Computed values

Pca2₁ ZrO2 with 3.12% Mg on cation sites, compensated by vacancies on 1.56% of O sites, (001) thin film, +3% epitaxial strain, one Zr31MgO63 SQS supercell, lowest unconstrained path found for ferroelectric switching of 32 f.u. by DFT-PBEsol (remark: not checked against measurements; the path passes a structure below both polar states; its saddle is one of uniform reversal) → transition-state energy for polarization switching, relative to the initial polar state 7.5 meV per formula unit